Task: estimate the HSE06 result for a carbon-on-oxygen substitution (CO) in low quartz (SiO2) (energetically preferred configuration in each charge state) (remark: not checked against measurements).
Answer: ε(-1/0) − E_v 5.13 eV, pressure coefficient of the energy separation from the VBM up to the (0/-1) level -19 meV/GPa and pressure derivative of the (0/-1) level depth below the conduction-band minimum 124 meV/GPa

Q: What does PBEsol on r2SCAN geometries give for molybdenum interstitial in amorphous SiBCN with 8% hydrogen (lowest-energy site per supercell, averaged over supercells) (remark: not checked against measurements; the glass is a bond-switching model; the guest binds to a flaw of the glass in some cells; this method may prefer other sites; charge or spin leaves the guest in some cells; inside a band)?
A: The ε(+1/+2) − E_v is -0.12 eV.

Q: What does DD-r2SCAN give for Si on Zr's site in monoclinic ZrO2 (space group P21/c) (in its lowest form at each charge) (remark: not checked against measurements)?
A: The ε(-1/0) − E_v is 5.14 eV, the pressure coefficient of the energy separation from the VBM up to the (0/-1) level is 15 meV/GPa and the pressure derivative of the (0/-1) level depth below the conduction-band minimum is -13 meV/GPa.

Q: What does r2SCAN give for the vacancy–fluorine complex (VO–FO) in rutile GeO2 (energetically preferred configuration in each charge state) (remark: the pair may not be bound; its two charges lie on unlike sites or axes; not checked against measurements)?
A: The ε(+1/+3) − E_v is 1.19 eV, the pressure coefficient of the energy separation from the VBM up to the (+3/+1) level is -7 meV/GPa and the pressure derivative of the (+3/+1) level depth below the conduction-band minimum is 58 meV/GPa.

Task: estimate the r2SCAN with HSE06 band edges result for a substitutional niobium impurity (NbSi) in Si-I (remark: less sure for a partly filled d or f shell).
Answer: ε(0/+1) − E_v 0.42 eV, E_c − ε(0/+1) 0.72 eV, ε(-1/0) − E_v 0.71 eV and E_c − ε(-1/0) 0.43 eV
Experimentally, Si (Fd-3m) has a defect level below the conduction band of 0.62 eV (for Nb, donor, Nb implanted, junction space-charge techniques) and a defect level below the conduction band of 0.28 eV (for Nb, acceptor, Nb implanted, junction space-charge techniques).

Q: What does DD-r2SCAN give for a vacancy of Ga in zinc-blende GaAs (space group F-43m) (net spin 2 μB at charge -1 and 1 μB at charge -2)?
A: The ε(-2/-1) − E_v is 0.52 eV and the E_c − ε(-2/-1) is 0.82 eV.

Task: estimate the r2SCAN with HSE06 band edges result for interstitial Fe in wurtzite GaN (space group P63mc) (remark: a lower state may be missing; less sure for a partly filled d or f shell; an unsure finite-size correction; the host's gap may be too narrow).
Answer: ε(+2/+3) − E_v 0.41 eV and E_c − ε(+2/+3) 2.80 eV

Task: estimate the HSE06 result for the nitrogen–nitrogen complex (NO–NO) in wurtzite ZnO (energetically preferred configuration in each charge state) (remark: the pair may not be bound; its two charges lie on unlike sites or axes; not checked against measurements).
Answer: ε(-2/-1) − E_v 2.30 eV, pressure coefficient of the energy separation from the VBM up to the (-1/-2) level 11 meV/GPa and pressure derivative of the (-1/-2) level depth below the conduction-band minimum 5 meV/GPa

Task: estimate the HSE06 result for an yttrium-on-aluminum substitution (YAl) in α-Al2O3 (space group R-3c) (energetically preferred configuration in each charge state) (remark: not checked against measurements).
Answer: ε(0/+1) − E_v 0.41 eV, pressure coefficient of the energy separation from the VBM up to the (+1/0) level -7 meV/GPa and pressure derivative of the (+1/0) level depth below the conduction-band minimum 59 meV/GPa

Task: estimate the DD-RSH-CAM result for a titanium interstitial (Ti_i) in monoclinic HfO2 (remark: a lower state may be missing; less sure for a partly filled d or f shell; a charge may not be stable; this method missed its lab check).
Answer: ε(0/+1) − E_v 5.85 eV, E_c − ε(0/+1) 0.93 eV, ε(-1/0) − E_v 5.89 eV and E_c − ε(-1/0) 0.90 eV

Task: estimate the r2SCAN with HSE06 band edges result for a platinum interstitial (Pt_i) in sinoite (Si2ON2) (remark: a lower state may be missing; spin-orbit coupling matters here, and is left out; less sure for a partly filled d or f shell; a charge may not be stable; an unsure finite-size correction; the carriers may be the host's own; the host's gap may be too narrow).
Answer: ε(-4/-2) − E_v 6.55 eV and E_c − ε(-4/-2) 0.07 eV

Task: estimate the dielectric-dependent range-separated hybrid r2SCAN result for the W_S defect in freestanding single-layer 2H-WS2 at −2% biaxial strain (remark: the same atoms are lower as another defect; such values missed their lab check).
Answer: ε(0/+1) − E_v 1.25 eV, E_c − ε(0/+1) 1.87 eV, ε(+1/0) vs. vacuum -5.11 eV, ε(-1/0) − E_v 2.32 eV, E_c − ε(-1/0) 0.80 eV and ε(0/-1) vs. vacuum -4.04 eV